First-principles data

| crystal | case | method | remark | result |
|---|---|---|---|---|
| Pt_3 adsorbed on pristine rutile TiO<sub>2</sub>(110) | most stable horizontal arrangement | r2SCAN+rVV10 | depends on the slab's thickness | minimum Pt–Pt distance within the cluster 2.45 angstrom; shortest adsorbate–O(surface) distance 2.09 angstrom; sum of the Bader charges of the cluster atoms 0.27 e; net Hirshfeld spin moment of the cluster 0.0 Bohr magnetons; binding energy of the cluster to the surface, relative to the free cluster in the same frozen geometry (positive if bound) 4.25 eV |
| Pt5 cluster on Rh(111) | most stable horizontal arrangement | DFT (PBEsol) | - | minimum Pt–Pt distance within the cluster 2.58 angstrom; shortest adsorbate–Rh(surface) distance 2.57 angstrom; sum of the Bader charges of the cluster atoms -0.69 e; net Hirshfeld spin moment of the cluster 0.0 Bohr magnetons; binding energy of the cluster to the surface, relative to the free cluster in the same frozen geometry (positive if bound) 13.53 eV |
| Pt_5 cluster supported on a MoSe<sub>2</sub> monolayer | lowest-energy 3D or upright configuration | r2SCAN+rVV10 | - | minimum Pt–Pt distance within the cluster 2.53 angstrom; shortest adsorbate–Se(surface) distance 2.33 angstrom; sum of the Bader charges of the cluster atoms -0.28 e; net Hirshfeld spin moment of the cluster 1.8 Bohr magnetons; binding energy of the cluster to the surface, relative to the free cluster in the same frozen geometry (positive if bound) 4.89 eV |